rev-vdW-DF2 gives inward diffusion of S at the Pd(111) surface (1.7 S atoms/nm², from its most stable site on the surface to that up to 2.15 Å deep) (remark: not checked against measurements) an overall barrier (without zero-point energy) of 1.70 eV, a zero-point correction to the barrier of -0.01 eV and a rate prefactor (300 °C) of 4.6e+12 s⁻¹.
HSE06-D3(BJ)//r2SCAN+rVV10 gives the reaction O-H* + O-SiH2(NEt2)* → (O)2SiH2* + HNEt2 (later ligand exchange; following O-H* + SiH2(NEt2)2 → O-SiH2(NEt2)* + HNEt2; the grafted Si is bonded to one O of the surface) on amorphous InGaZnO4 with 6.9 OH per nm² (1.16 nm² cell) (remark: r2SCAN+rVV10 missed its lab check on barriers; may be largely strain; one patch of a glass that a learned potential made; the path ends above the lowest product, and the step's own rise may be far lower) an overall barrier (largest rise from any state to a later one, desorption included) of 1.68 eV.
rev-vdW-DF2//r2SCAN+rVV10 gives the ligand transfer Cl* + H(Me2amd) → Me2amd* + HCl (Me2amd = N,N'-dimethylacetamidinate), which hands Me2amd to a top Ga atom (originally bonded to 3 N and 2 Cl) on GaN (0001) slab carrying 0.75 Cl per top Ga (1.05 nm² surface cell) (remark: r2SCAN+rVV10 missed its lab check on barriers; a higher saddle may lie on the way; a lower path may exist; includes a rearrangement after desorption; the polar slab has an unscreened field; the saddle may be that of another motion) an overall barrier (largest rise from any state to a later one, desorption included) of 1.70 eV.
RPBE//r2SCAN+rVV10 gives the ligand transfer F* + AlCl(CH3)2 → Cl* + AlF(CH3)2, which hands Cl to a top Zn atom (originally bonded to 5 F; already with 1 Cl in place of as many F) on ZnF2(110) (1.65 nm² cell) (remark: r2SCAN+rVV10 missed its lab check on barriers; a higher saddle may lie on the way; a lower path may exist; other bonds change too; the product has a lower form) an overall barrier (largest rise from any state to a later one, desorption included) of 0.72 eV.
r2SCAN+rVV10 on rescaled rev-vdW-DF2 geometries predicts that outward diffusion of hydrogen at the ferromagnetic Co(0001) surface (H coverage 10.5 nm⁻² (5 per cell), least strongly bound atom, lowest-energy site at depth 2.15–4.3 Å → lowest-energy subsurface site at depth ≤ 2.15 Å, others stay on the surface) (remark: not checked against measurements) has an overall barrier (without zero-point energy) of 0.75 eV.
r2SCAN+rVV10 predicts that the reaction O-H* + SiH3(NiPr2) → O-SiH3* + HNiPr2 (first ligand exchange) on fully Si–OH terminated 4H-SiC(0001) surface (0.98 nm² surface cell) (remark: this method missed its lab check on barriers; a higher saddle may lie on the way; a lower path may exist; includes a rearrangement after desorption; on the hexagonally stacked one of this polytype's two terraces) has an overall barrier (largest rise from any state to a later one, desorption included) of 0.62 eV.
r2SCAN+rVV10 on rescaled rev-vdW-DF2 geometries predicts that inward hopping of B at the Cu (110) facet (1.8 B/nm², most stable surface site → most stable subsurface site within the top 2.15 Å) (remark: not checked against measurements; the saddle leads to a state with a displaced host atom) has an overall barrier (without zero-point energy) of 0.30 eV.
BEEF-vdW on rescaled rev-vdW-DF2 geometries gives H diffusion into the stepped Rh(211) surface (1.4 H atoms/nm², from the lowest-energy site within 2.15 Å below the surface to the lowest-energy site at a depth of 2.15–4.3 Å) (remark: the same calculation in rev-vdW-DF2 missed its lab check) an overall barrier (without zero-point energy) of 0.50 eV.
r2SCAN+rVV10 predicts that the ligand transfer F* + BCl3 → Cl* + BFCl2, which hands Cl to a top Al atom (originally bonded to 5 F; already with 1 Cl in place of as many F) on α-AlF₃(011̄2) at its fivefold-coordinated site (1.92 nm² surface cell) (remark: this method missed its lab check on barriers; a higher saddle may lie on the way; a more strongly bound state lies off this path; no saddle was found; other bonds change too; the ligand ends on another atom) has an overall barrier (largest rise from any state to a later one, desorption included) of 0.59 eV.
rev-vdW-DF2 gives O in-diffusion at C49-TiSi₂(021) with Si termination (axes a < c < b, 1.2 O atoms/nm², from its most stable site on the surface to that up to 2.37 Å deep) (remark: not checked against measurements; the real surface would probably be partly covered by its own adatoms; the saddle leads to a state with a displaced host atom) an overall barrier (without zero-point energy) of 2.68 eV, a zero-point correction to the barrier of -0.01 eV and a rate prefactor (300 °C) of 5.3e+12 s⁻¹.
RPBE//r2SCAN+rVV10 predicts that the etch step *Zn + *OH + HBr(g) → *Zn-Br + H2O(g) (HBr turning OH into H2O) on hydroxylated wurtzite ZnO(10-10), with 3.0 terminal OH, 3.0 bridging OH and 3.0 H2O per nm² (1.34 nm² surface cell) (remark: not checked against measurements; no saddle was found) has an overall barrier (largest rise from any state to a later one, desorption included) of 0.05 eV.
rev-vdW-DF2 predicts that out-diffusion of F at the tetragonal MoSi₂(112) surface with Si termination (4.8 F/nm² adlayer (4 per cell), initial state: weakest-bound atom at its most stable site up to 2.15 Å deep, final state: at its most stable surface site, others adsorbed throughout) (remark: not checked against measurements; a host atom moved far off its site; the highest saddle may be that of a move along the surface; the saddle leads to a state with a displaced host atom) has an overall barrier (without zero-point energy) of 1.19 eV and a zero-point correction to the barrier of -0.03 eV.
r2SCAN+rVV10 on rescaled rev-vdW-DF2 geometries gives indiffusion of atomic fluorine at the cobalt/silicon-terminated CoSi(100) surface (F_ads → F_sub for the weakest-bound of 4 adatoms per cell (5.1 atoms nm⁻²), minimum-energy sites, subsurface site taken within the first 2.15 Å, coadsorbates staying on the surface) (remark: not checked against measurements; the slab may have a lower magnetic state; the saddle leads to a state with another adatom moved) an overall barrier (without zero-point energy) of 4.96 eV.
r2SCAN+rVV10 predicts that the reaction O-Sb(OEt)2* + Sb(SiMe3)3 → O-Sb(OEt)(Sb(SiMe3)2)* + SiMe3(OEt) (ligand swap with a co-reactant; following O-H* + Sb(OEt)3 → O-Sb(OEt)2* + EtOH; the grafted Sb is bonded to one O of the surface) on α-cristobalite SiO2(101) with 4.9 single silanols per nm² (1.63 nm² cell) (remark: not checked against measurements; includes a rearrangement after desorption) has an overall barrier (largest rise from any state to a later one, desorption included) of 1.25 eV.
HSE06-D3(BJ)//r2SCAN+rVV10 predicts that the ligand transfer F* + GaCl3 → Cl* + GaFCl2, which hands Cl to a top Al atom (originally bonded to 3 O and 3 F) on fluorinated α-Al2O3(0001), with 15.3 F per nm² (1.37 nm² cell) (remark: r2SCAN+rVV10 missed its lab check on barriers; a surface atom is also pulled from its site; the product has a lower form) has an overall barrier (largest rise from any state to a later one, desorption included) of 3.64 eV.
RPBE//r2SCAN+rVV10 gives the reaction O-In(NMe2)2* + H2O → O-In(NMe2)(OH)* + HNMe2 (co-reactant's ligand exchange; following O-H* + In(NMe2)3 → O-In(NMe2)2* + HNMe2; the grafted In is bonded to one O and two OH of the surface) on (010)-oriented β-Ga₂O₃ with a hydroxylated surface, 5.8 terminal and 5.8 bridge-bonded OH per nm² (1.37 nm² surface cell) (remark: r2SCAN+rVV10 missed its lab check on barriers; a barrierless path may exist; a higher saddle may lie on the way; other bonds change too; the path ends above the lowest product, and the step's own rise may be far lower; the saddle covers only a later part of the step) an overall barrier (largest rise from any state to a later one, desorption included) of 0.05 eV.